DFT results

formula, system, method, remark, result
unsupported (001) nanosheet comprising 4 cationic layers of m-Hf₀.₅Zr₀.₅O₂ (P21/c), "layered order with Hf and Zr each on every other plane, no surface passivation", r²SCAN+rVV10, not checked against measurements, effective coordination number (ECoN) of cation layer 1 from the higher-vacuum-level surface 4.8; effective coordination number (ECoN) of cation layer 2 from the higher-vacuum-level surface 6.1; effective coordination number (ECoN) of cation layer 3 from the higher-vacuum-level surface 6.0; effective coordination number (ECoN) of cation layer 4 from the higher-vacuum-level surface 4.8
a free-standing (001) film of 4 cation layers cut from polar orthorhombic (Pca21) ZrO2, "polar axis c, with 1 × (F⁻ added on the positive face and O replaced by F on the negative face) per 27 Å² cell", r²SCAN+rVV10, not checked against measurements, "effective coordination number in cation layer 1, counted from the positively polarized surface 5.4; effective coordination number in cation layer 2, counted from the positively polarized surface 6.9; effective coordination number in cation layer 3, counted from the positively polarized surface 6.6; effective coordination number in cation layer 4, counted from the positively polarized surface 5.7"
substrate-free film with 6 layers of cations cut parallel to (100) from a theta-phase Al₂O₃ crystal (C2/m), "orientation referred to a 11.8 Å × 2.9 Å × 5.6 Å cell, 2×1 periodic cell, after adsorption of 1 NH₃ per 33 Å² on each face", r²SCAN+rVV10, not checked against measurements, "effective coordination number in cation layer 1 from the surface, averaged over both faces 4.7; effective coordination number in cation layer 2 from the surface, averaged over both faces 4.9; effective coordination number in cation layer 3 from the surface, averaged over both faces 4.9"
"freestanding HfO₂ membrane with (011) faces and 12 cation layers, derived from the antipolar orthorhombic Pbca polymorph", "indexing cell: 10.0 × 5.2 × 5.0 Å, adsorbates: none", r²SCAN+rVV10, not checked against measurements, "effective coordination number in cation layer 1 from the surface, averaged over both faces 4.8; effective coordination number in cation layer 2 from the surface, averaged over both faces 6.25; effective coordination number in cation layer 3 from the surface, averaged over both faces 6.8; effective coordination number in cation layer 4 from the surface, averaged over both faces 6.8; effective coordination number in cation layer 5 from the surface, averaged over both faces 6.9; effective coordination number in cation layer 6 from the surface, averaged over both faces 6.9"
"substrate-free brookite-type TiO₂ film ((111) orientation, 5 cation layers)", "indexing cell: 9.2 × 5.4 × 5.1 Å, adsorbates: none", r²SCAN+rVV10, not checked against measurements, "effective coordination number in cation layer 1 from the surface, averaged over both faces 4.9; effective coordination number in cation layer 2 from the surface, averaged over both faces 5.6; effective coordination number in cation layer 3 from the surface, averaged over both faces 5.8"
substrate-free (001) film of beta-Ga₂O₃ (C2/m) made up of 6 cationic layers, "indexed on a 12.2 × 3.0 × 5.8 Å cell, 2×1 cell, with 1 × (O added as a peroxide) on each face per 37 Å² cell", r²SCAN+rVV10, not checked against measurements, "effective coordination number in cation layer 1 from the surface, averaged over both faces 4.6; effective coordination number in cation layer 2 from the surface, averaged over both faces 4.9; effective coordination number in cation layer 3 from the surface, averaged over both faces 4.9"
a free-standing (101) film of 6 cation layers cut from rutile (P42/mnm) SnO2, "at +2% biaxial strain, bare", r²SCAN+rVV10, not checked against measurements, "effective coordination number in cation layer 1 from the surface, averaged over both faces 4.7; effective coordination number in cation layer 2 from the surface, averaged over both faces 6.0; effective coordination number in cation layer 3 from the surface, averaged over both faces 6.0"
"(101̄0)-cut slab of B4 (wurtzite, P63mc) AlN with 2 cationic layers and vacuum on both sides", pristine surface, r²SCAN+rVV10, not checked against measurements; it may have no barrier to the lower form; only metastable, "effective coordination number in cation layer 1 from the surface, averaged over both faces 3.3"
a free-standing (100) film of 2 cation layers cut from rutile (P42/mnm) GeO2, bare, r²SCAN+rVV10, "not checked against measurements; the film left that phase as it relaxed, and what it became depends on the search", "effective coordination number in cation layer 1 from the surface, averaged over both faces 4.0"